Simulation summary

Sn$_{3}$TiSSe$_{7}$ (P3m1, trigonal) | SCAN | orientationally averaged effective hole mass (harmonic average) 0.199 m₀
ZrSrO$_{2}$Se (P4mm, tetragonal) | TASK (remark: doubtful) | orientationally averaged effective hole mass (harmonic average) 1.051 m₀
CuCsC$_{2}$ (P4/mmm, tetragonal) | HISS+SOC (remark: doubtful) | orientationally averaged effective hole mass (harmonic average) 0.943 m₀
B$_{7}$NAs$_{6}$ (R3, rhombohedral) | GGA-PBEsol | orientationally averaged effective hole mass (harmonic average) 0.376 m₀ | G$_{Hill}$ 141.6 GPa | VRH Young's modulus 326.6 GPa | elastic tensor component C$_{11}$ 356.7 GPa | elastic tensor component C$_{12}$ 62.59 GPa